Simulation summary

At the rigid-ion Morse (force field) level, ordered Mg0.5Zn0.5SiO3 (R3) shows a lowest optical phonon at the zone centre (negative if imaginary) of 172.6 cm⁻¹.
According to DFT (LDA), β-silicon nitride (initial structure: P63/m) has an elastic constant C33 of 552.9 GPa and an elastic constant C44 of 97.25 GPa. In experiments on Si3N4 (P63/m), the C33 is 574 GPa (β, single crystal) and the C44 is 108 GPa (β, single crystal).
According to DFT (LDA), HfReS2Se2 (P-6m2) (+2.4% biaxial strain in the (0001) plane) has a density of states within about 0.2 eV of the Fermi level of 0.385 states/eV per atom.
According to DFT-PBE, intermetallic YFe4Co2Sn6 (Immm) has an energy of formation of -0.10 eV per atom.
At the DFT-PBEsol level, MnPt6Si (P4/mmm) (remark: not the ground state) shows a density of states within about 0.4 eV of the Fermi level of 0.674 states/eV per atom.
According to DFT-PBE, a freestanding sheet of ordered W0.5Mo0.5O3 (uniaxially strained by +0.5% along a shortest lattice vector) has a mean electron mass of 0.53 electron masses.
At the DFT-PBE level, lead magnesium molybdenum oxide (Pb2MgMoO6) (I4/m) (remark: doubtful) shows a hole mass (harmonic mean over directions) of 0.753 m_e.
According to PBE+D3(BJ), AgAlOSe (Pmm2) (pressurized to 2 GPa) has a volume of 20.6 Å³ per atom.
At the DFT-PBE level, scandium aluminum oxide (ScAl3O6) (Cm) (+1% biaxial strain parallel to (100), zero out-of-plane strain) shows a mean distance to the nearest neighbour of 1.882 Å, a shortest distance from Al to its first shell of neighbours of 1.773 Å and a longest distance from Al to its first shell of neighbours of 2.216 Å.
According to LAK, MgGe2TiTe5 (P3m1) (+0.75% shear strain between [1-100] and [0001]) has a net moment of 0.03 μB per atom.
According to HSE06@PBE, indium aluminum nitride (InAl5N6) (Cm) has a computed smallest direct gap of 3.959 eV.
According to HSE06@PBE, LiNbO3 (lithium niobate) (Cc) (pressurized to 12 GPa) has a computed band gap of 5.59 eV. When LiNbO3 (R3c) at ambient pressure is measured, the optical gap is 3.7 eV (298 K).
At the PBE0@PBE level, Na5AuO2S (P4/mmm) (-2.4% biaxial strain in the (001) plane) shows a computed band gap of 4.18 eV.
According to DFT-PBEsol, GaNbO4 (gallium niobate) (P21/c) has a hole mass (harmonic mean over directions) of 1.511 m_e.
At the DFT-PBE level, SnSiO4 (Cmmm) (+0.75% biaxial strain in the (001) plane) shows a static permittivity of 14.1.
According to r2SCAN+D3(BJ), cadmium tin zinc oxide (Cd2SnZnO4) (Pm) (+2.4% biaxial strain parallel to (001), zero out-of-plane strain) has a mean in-plane stress, positive in tension of 5.193 GPa.
At the MACE-MPA-0 (machine-learned potential) level, Fe4CoPtNi4 (Pm) shows a volume of 11.9 Å³ per atom.
According to DFT-PBEsol, intermetallic Na3Bi2 (C2/c) has a volume of 29.9 Å³ per atom.
According to DFT-r2SCAN, intermetallic Au2In (P63/mmc) has a density of states within about 0.2 eV of the Fermi level of 0.252 states/eV per atom.
According to DFT-PBE, barium titanium ruthenium oxide (Ba2TiRuO6) (Fm-3m) has a volume of 13.0 Å³ per atom.
At the rev-vdW-DF2 level, ordered In0.25Ga0.75Se0.75S0.25 (P3m1) (+2% biaxial strain parallel to (0001), zero out-of-plane strain) shows a computed smallest direct gap of 0.260 eV.
According to WC, rubidium silver oxide (RbAgO) (I4/mmm) ((100) in-plane biaxial strain of -1.5%) has an energy relative to the unstrained cell of 1.820 meV/atom and a mean in-plane stress, positive in tension of -0.842 GPa.
At the MACE-MPA-0 (machine-learned potential) level, intermetallic ScFePd (Imma) (remark: without LO-TO splitting) shows a top optical phonon of 261 cm⁻¹.
At the SevenNet-0 (machine-learned potential) level, WSi2 (tungsten disilicide) (Fm-3m) shows an energy relative to the P6222 structure of 437.2 meV/atom.